According to DFT-PBE, hexagonal TaWS₂Se₂ (#187) (uniaxially strained by +1.6% along [112̄0]) has an average DOS within approximately ±0.2 eV of the Fermi level of 0.433 states/eV per atom.
At the DFT-PBEsol level, Ni2AgSn (Fm-3m) shows an average DOS within approximately ±0.2 eV of the Fermi level of 0.550 states/eV per atom, a mean Fermi velocity ⟨vF⟩ of 6.314 10⁵ m/s, a G_VRH of 34.91 GPa, a Young's modulus (Voigt–Reuss–Hill average) of 97.56 GPa, an elastic stiffness constant C11 of 168.6 GPa and an elastic stiffness constant C12 of 153.1 GPa.
At the DFT-PBEsol level, monoclinic Li₂Ba₂Cd₃Sn₃ (#8) ((100) biaxial strain, ε∥ = -2.25%, ε⊥ = 0) shows an average DOS within approximately ±0.2 eV of the Fermi level of 0.462 states/eV per atom.
At the DFT (LDA) level, Cu2Bi2PNCl2 (R3m) (at 1.5 GPa) shows an average DOS within approximately ±0.2 eV of the Fermi level of 0.537 states/eV per atom.
At the DFT-PBE level, orthorhombic Mg₂YB₆ (#65) shows an average DOS within approximately ±0.2 eV of the Fermi level of 0.190 states/eV per atom.
According to DFT-PBEsol, a nanosheet of TaSnS₄ has an average DOS within approximately ±0.2 eV of the Fermi level of 0.415 states/eV per atom.
According to DFT-PBE, Ti2CN (P4/mmm) (+1.5% biaxial strain in the (100) plane) has an average DOS within approximately ±0.2 eV of the Fermi level of 0.330 states/eV per atom, a mean Fermi velocity ⟨vF⟩ of 5.791 10⁵ m/s, an energy difference ΔE with respect to the unstrained lattice of 7.502 meV atom⁻¹ and a mean in-plane stress σ∥ (positive = tensile) of 8.180 GPa.
According to DFT-PBEsol, IrCu (P4/mmm) has an average DOS within approximately ±0.2 eV of the Fermi level of 1.486 states/eV per atom, a mean Fermi velocity ⟨vF⟩ of 3.513 10⁵ m/s, a G_VRH of 82.15 GPa, a Young's modulus (Voigt–Reuss–Hill average) of 223.0 GPa, an elastic stiffness constant C11 of 405.9 GPa and an elastic stiffness constant C12 of 207.3 GPa.
At the vdW-DF-cx level, BiSbSe3 (R3m) (at 2 GPa) shows an average DOS within approximately ±0.2 eV of the Fermi level of 0.217 states/eV per atom.
At the r²SCAN+rVV10 level, HfVSe4 (P4/mmm) (remark: doubtful) shows an average DOS within approximately ±0.2 eV of the Fermi level of 0.199 states/eV per atom and a spin polarization near the Fermi level of -5.28 %.
According to DFT-PBE, tetragonal Mg₆Zn₂CN (#123) has an average DOS within approximately ±0.2 eV of the Fermi level of 0.331 states/eV per atom.
According to DFT-r2SCAN, tetragonal CuBiOTe (#129) ((100) plane strained biaxially by +1%) (remark: doubtful) has an average DOS within approximately ±0.2 eV of the Fermi level of 0.051 states/eV per atom.
According to DFT-r2SCAN, trigonal Mn₂Sb₂Te₅ (#164) (without spin polarization) has an average DOS within approximately ±0.2 eV of the Fermi level of 0.743 states/eV per atom.
At the vdW-DF-cx level, tetragonal Fe₄SeTe₃ (#99) shows an average DOS within approximately ±0.2 eV of the Fermi level of 0.665 states/eV per atom, a spin polarization near the Fermi level of 20.04 % and a largest single-site spin moment (m_max) of 2.306 μ_B.
At the DFT-r2SCAN level, trigonal Ga₂S₂Se (#164) (P = 1 GPa) shows an average DOS within approximately ±0.2 eV of the Fermi level of 0.287 states/eV per atom.
According to MS2, hexagonal TaV₄N₅ (#187) (remark: doubtful) has an average DOS within approximately ±0.2 eV of the Fermi level of 0.099 states/eV per atom.